DFT results

* O4 Si1 Sn1 [C2]: DFT (PBE) lattice constant a 5.309 Å, lattice constant b 9.411 Å, lattice constant c 8.997 Å, density 3.115 g/cm³, mean distance to the nearest neighbour 1.708 Å, β of the conventional cell 90.85 °